When PtRhCu$_{2}$ (Cmmm) (on the lattice of PtAgCu2) is calculated with optB86b-vdW, the DOS within ~0.2 eV of E$_{F}$ is 1.581 states/eV per atom, the average electron speed at the Fermi level is 2.490 10⁵ m/s and the highest spin magnetic moment among all atomic sites is 0.000 μ_B.

When WRh (Pmma) (+2.4% biaxial strain in the (010) plane, other dimensions held) is calculated with HSE, the DOS within ~0.2 eV of E$_{F}$ is 0.622 states/eV per atom, the average electron speed at the Fermi level is 5.798 10⁵ m/s, the ΔE vs. the undeformed cell is 39.01 meV atom⁻¹ and the mean in-plane stress (negative in compression) is 16.73 GPa.

When ZnSnBi$_{2}$ (I$\bar{4}$2d) is calculated with vdW-DF-cx, the DOS within ~0.2 eV of E$_{F}$ is 0.110 states/eV per atom.

We ran HISS on TiMoN$_{2}$ (Amm2) and found that its DOS within ~0.2 eV of E$_{F}$ is 0.087 states/eV per atom.

When CoNiB2 (Amm2) (at 4 GPa) is calculated with HSE12s, the DOS within ~0.2 eV of E$_{F}$ is 0.299 states/eV per atom and the average electron speed at the Fermi level is 5.583 10⁵ m/s.

When TiHfWC$_{3}$ (Imm2) is calculated with r²SCAN, the DOS within ~0.2 eV of E$_{F}$ is 0.287 states/eV per atom, the Drude plasma energy ħω_p averaged over directions is 5.693 eV and the orientationally averaged ρλ figure of merit is 10.76 10⁻¹⁶ Ω m².

When Re$_{2}$Al (I4/mmm) is calculated with HSE, the DOS within ~0.2 eV of E$_{F}$ is 0.373 states/eV per atom.

We ran WC on ScIrCoIn (F$\bar{4}$3m) and found that its DOS within ~0.2 eV of E$_{F}$ is 0.411 states/eV per atom and its average electron speed at the Fermi level is 2.935 10⁵ m/s.

We ran r²SCAN on ordered Ta$_{0.5}$Nb$_{0.5}$Mo$_{4}$ (Cmmm) (+2% biaxial strain in the (001) plane) (remark: doubtful) and found that its DOS within ~0.2 eV of E$_{F}$ is 0.461 states/eV per atom and its ΔE vs. the undeformed cell is 13.99 meV atom⁻¹.

When NiCuAl (Cmcm) (+1.2% biaxial strain in the (010) plane) is calculated with vdW-DF3-opt1, the DOS within ~0.2 eV of E$_{F}$ is 0.297 states/eV per atom, the ΔE vs. the undeformed cell is 2.384 meV atom⁻¹ and the mean in-plane stress (negative in compression) is 3.163 GPa.

When Rh$_{2}$Sn$_{3}$Pb (Fmm2) (at 3 GPa) is calculated with LDA, the DOS within ~0.2 eV of E$_{F}$ is 0.422 states/eV per atom.

When W$_{4}$TaN$_{5}$ (P$\bar{6}$m2) is calculated with r²SCAN-L, the DOS within ~0.2 eV of E$_{F}$ is 0.446 states/eV per atom.

We ran N12-SX on LaAuAl$_{5}$ (P4/mmm) and found that its DOS within ~0.2 eV of E$_{F}$ is 0.226 states/eV per atom.

When MoCrN (P4/nmm) is calculated with GGA-PBEsol, the DOS within ~0.2 eV of E$_{F}$ is 0.534 states/eV per atom, the Hill shear modulus is 150.8 GPa, the Hill-averaged Young's modulus is 391.6 GPa, the elastic stiffness coefficient c$_{11}$ is 556.9 GPa, the elastic stiffness coefficient c$_{12}$ is 307.4 GPa and the elastic stiffness coefficient c$_{13}$ is 159.9 GPa.

We ran HSEsol on YMnSi (P4/nmm) (on the lattice of LaMnSi) and found that its DOS within ~0.2 eV of E$_{F}$ is 0.467 states/eV per atom, its degree of spin polarisation around E$_{F}$ is -58.40 % and its highest spin magnetic moment among all atomic sites is 3.915 μ_B.

When Nb$_{3}$Cu$_{2}$Al (P4/mmm) is calculated with r²SCAN-L, the DOS within ~0.2 eV of E$_{F}$ is 0.669 states/eV per atom.

We ran LDA on Co2Al5 (C2/m) and found that its DOS within ~0.2 eV of E$_{F}$ is 0.373 states/eV per atom.

When Nb4W3Al (Pmmm) is calculated with WC, the DOS within ~0.2 eV of E$_{F}$ is 0.561 states/eV per atom.

We ran WC on LuCoZn (Imma) (on the lattice of ScCoZn) and found that its DOS within ~0.2 eV of E$_{F}$ is 0.584 states/eV per atom.

We ran GGA-PBEsol on Hf$_{2}$TiN (Immm) and found that its DOS within ~0.2 eV of E$_{F}$ is 0.602 states/eV per atom, its average electron speed at the Fermi level is 3.350 10⁵ m/s, its Hill shear modulus is 85.10 GPa, its Hill-averaged Young's modulus is 217.9 GPa, its Drude plasma energy ħω_p averaged over directions is 3.717 eV and its orientationally averaged ρλ figure of merit is 14.72 10⁻¹⁶ Ω m².

When molybdenum disulfide (P4$_{2}$/mnm) is calculated with GGA-PBEsol, the DOS within ~0.2 eV of E$_{F}$ is 0.562 states/eV per atom.

We ran r²SCAN on TaNb$_{2}$W$_{2}$Mo (Amm2) and found that its DOS within ~0.2 eV of E$_{F}$ is 0.644 states/eV per atom, its Drude plasma energy ħω_p averaged over directions is 7.082 eV and its orientationally averaged ρλ figure of merit is 7.530 10⁻¹⁶ Ω m².

When Sn2GeSi (Pmm2) (+1.5% biaxial strain in the (001) plane) is calculated with LDA, the DOS within ~0.2 eV of E$_{F}$ is 0.044 states/eV per atom, the ΔE vs. the undeformed cell is 3.792 meV atom⁻¹ and the mean in-plane stress (negative in compression) is 1.483 GPa.

We ran LDA on HfTe (P$\bar{6}$m2) (at 8 GPa) and found that its DOS within ~0.2 eV of E$_{F}$ is 0.107 states/eV per atom.